DFT results

| Compound | Space group | System | Functional | Remark | avg. 1NN shell distance (Al site) [Å] |
|---|---|---|---|---|---|
| PtNi3Al4 | #6 | - | DFT-PBEsol | - | 2.528 |
| Al6N2As3Sb | #156 | - | DFT (LDA) | doubtful: the result may have an error that comes from the set-up or the analysis | 2.247 |
| InAl3O6 | #8 | - | DFT-PBE | - | 1.930 |
| Al4NP2As | #38 | at 8 gigapascals | DFT-PBEsol | doubtful: the result may have an error that comes from the set-up or the analysis | 2.179 |
| In3Al2PSb4 | R3m | - | DFT-PBE | doubtful: the result may have an error that comes from the set-up or the analysis | 2.648 |
| Al6N5P | Cm | - | DFT-PBEsol | - | 1.945 |
| Al2PCl2Br | #10 | - | PBE+D3(BJ) | - | 2.442 |
| Al4Te2SeS | #8 | - | DFT-PBEsol | - | 3.232 |
| Al3NPAs | #44 | - | DFT-PBEsol | doubtful: the result may have an error that comes from the set-up or the analysis | 2.216 |